Computed values

We ran DFT-r2SCAN on WZrMo2Se8 in Pmm2 (remark: doubtful: it includes the strain energy of another functional's geometry) and found that its mixing energy relative to WMo3Se8 and WZr3Se8 in the Pmm2 structure is 51.46 meV atom⁻¹.